Calculated properties

| compound | symmetry | case | functional | remark | result |
|---|---|---|---|---|---|
| L12 Ir3Zr | - | - | DFT (PBEsol) | - | DOS near E_F (about ±0.2 eV) 0.699 states/eV per atom; Fermi velocity averaged over the Fermi surface 5.066 10⁵ m/s |
| rock salt niobium carbide | - | - | DFT (PBEsol) | - | DOS near E_F (about ±0.2 eV) 0.358 states/eV per atom; Fermi velocity averaged over the Fermi surface 8.246 10⁵ m/s |
| Al | Fm-3m | - | DFT (PBE) | - | DOS near E_F (about ±0.2 eV) 0.392 states/eV per atom; Fermi velocity averaged over the Fermi surface 14.95 10⁵ m/s |
| calcium disilicide (CaSi2) | - | (11-20) film, ≈12 Å thick, Ca → Sr substitution at the outermost Ca sites | PBEsol+D3(BJ) | - | DOS near E_F (about ±0.2 eV) 0.220 states/eV per atom |
| CrVAs2 | Pmc21 | - | DFT (PBEsol) | - | DOS near E_F (about ±0.2 eV) 0.794 states/eV per atom |
| NbZrHfTe6 | Cm | sheet, 2L | PBE+D3(BJ) | - | DOS near E_F (about ±0.2 eV) 0.535 states/eV per atom |
| CuInSSe | P3m1 | - | WC | - | DOS near E_F (about ±0.2 eV) 0.193 states/eV per atom; Fermi velocity averaged over the Fermi surface 2.586 10⁵ m/s |
| Mo2W3 | Fmmm | (0 1 0) facet, 4.5 Å thick | DFT (PBEsol) | - | DOS near E_F (about ±0.2 eV) 0.909 states/eV per atom |
| SnNi2LaSi | I4mm | (1 0 0) facet, 8.5 Å thick | DFT-LDA | - | DOS near E_F (about ±0.2 eV) 0.656 states/eV per atom |
| ReW3 | R-3m | (0001) facet, 5.4 Å thick | revPBE | - | DOS near E_F (about ±0.2 eV) 0.843 states/eV per atom |
| TiWN2 | P-6m2 | (11-20) surface, 5.7 Å film | DFT (PBEsol) | - | DOS near E_F (about ±0.2 eV) 0.763 states/eV per atom |
| nickel oxide (NiO) | - | (001) film, around 8 Å in thickness | WC | not the ground state | DOS near E_F (about ±0.2 eV) 1.018 states/eV per atom; spin polarization P close to the Fermi level -26.05 %; largest atomic spin magnetic moment 1.182 Bohr magnetons |
| TiSnSe4 | P2/m | sheet, 2 layers | DFT-LDA | - | DOS near E_F (about ±0.2 eV) 0.237 states/eV per atom |
| fluorite-type cobalt disilicide | Fm-3m | (1 1 1) facet, 9.2 Å thick | DFT-LDA | - | DOS near E_F (about ±0.2 eV) 0.697 states/eV per atom |
| antifluorite diberyllium boride | - | - | r2SCAN+D3(BJ) | - | DOS near E_F (about ±0.2 eV) 0.236 states/eV per atom; Fermi velocity averaged over the Fermi surface 10.21 10⁵ m/s |
| tetrataenite (FeNi) | - | (1 1 0) facet, 8.9 Å thick | DFT (PBEsol) | - | DOS near E_F (about ±0.2 eV) 0.887 states/eV per atom; spin polarization P close to the Fermi level -65.66 %; largest atomic spin magnetic moment 2.967 Bohr magnetons |
| B32 sodium thallide | - | (0 0 1) facet, 17.3 Å thick | r2SCAN+SOC | doubtful | DOS near E_F (about ±0.2 eV) 0.362 states/eV per atom |
| Bi2InTl | Pmma | (1 0 0) facet, 7.2 Å thick | revPBE | doubtful | DOS near E_F (about ±0.2 eV) 0.577 states/eV per atom |
| rutile-type palladium(II) fluoride | P42/mnm | (1 0 0) facet, 12.0 Å thick | DFT-LDA | - | DOS near E_F (about ±0.2 eV) 0.743 states/eV per atom |
| GaZnNi2 | P4/mmm | (1 1 0) facet, 8.1 Å thick | DFT (PBEsol) | - | DOS near E_F (about ±0.2 eV) 0.538 states/eV per atom |
| TaZrHfSe6 | Cm | sheet, 2L | DFT-LDA | - | DOS near E_F (about ±0.2 eV) 0.330 states/eV per atom |
| L12 Ag3Mg | Pm-3m | - | WC | - | DOS near E_F (about ±0.2 eV) 0.292 states/eV per atom; Fermi velocity averaged over the Fermi surface 11.97 10⁵ m/s |
| orthorhombic SnAg3 | - | - | r2SCAN+D3(BJ)+SOC | - | DOS near E_F (about ±0.2 eV) 0.260 states/eV per atom |
| AuCuSn8 | C222 | (010) surface, 5.9 Å film | PBE+rVV10L | doubtful | DOS near E_F (about ±0.2 eV) 0.436 states/eV per atom |